DFT results

Within r2SCAN, La2InSi in P4/mmm (on the lattice of La2InGa) is found to have a density of states within about 0.2 eV of the Fermi energy of 0.797 states/eV per atom, a direction-averaged Drude plasma frequency of 3.756 eV, an intraband plasma energy for polarisation parallel to the basal plane of 3.853 eV, a free-carrier plasma energy in the c direction of 3.556 eV, an orientationally averaged ρλ figure of merit of 17.27 10⁻¹⁶ Ω m² and a (ρλ)_ab of 16.27 10⁻¹⁶ Ω m².
Sn2PdAg in P4/mmm was studied in r2SCAN, where its formation enthalpy equals -0.1 eV atom⁻¹.
Within PBEsol, AuCuY10 in I4/mmm is found to have an elastic stiffness coefficient c33 of 59.89 GPa, an elastic stiffness coefficient c44 of 34.74 GPa, a Poisson's ratio (Voigt–Reuss–Hill average) of 0.285, a longitudinal sound velocity v_l (polycrystalline) of 3.770 km/s, a transverse sound velocity v_t of the polycrystalline aggregate of 2.067 km/s and a θ_D from elastic constants of 226.2 K.
Within EAM (force field), Al2Au3PdZr2 in P3m1 is found to have an elastic stiffness coefficient c44 of 17.75 GPa, a Poisson's ratio (Voigt–Reuss–Hill average) of 0.432, a longitudinal sound velocity v_l (polycrystalline) of 3.464 km/s, a transverse sound velocity v_t of the polycrystalline aggregate of 1.198 km/s and a θ_D from elastic constants of 149.9 K.
RuLu2LiO6 in P21/c was studied in BLYP (remark: doubtful: it includes the strain energy of another functional's geometry), where its formation enthalpy equals -2.5 eV atom⁻¹.
ordered MgAs0.5P3.5 in P1 (under biaxial strain of -1% in the (001) plane) was studied in PBEsol, where its E(ε) − E(0) equals 1.359 meV per atom and its mean in-plane stress (negative in compression) equals -1.115 GPa.
Sn2HfTe6 in P-3m1 (under biaxial strain of +1% in the (0001) plane) was studied in HSE06+D3(BJ), where its cell volume per atom equals 30 Å3/atom.
ordered Ge0.4Sn0.6 in R3m (under biaxial strain of +1.5% in the (0001) plane) was studied in PBEsol, where its wavenumber of the lowest-lying optical phonon at the Brillouin zone centre (negative if imaginary) equals 28.56 cm-1.